Formula	Space group	System	Functional	Young's modulus E in the linear elastic regime [GPa]
GeTe	R3m, no. 160	polar rhombohedral structure, [2$\bar{1}$$\bar{1}$3] uniaxial tension, remaining stresses fully relaxed	DFT (r2SCAN)	28.2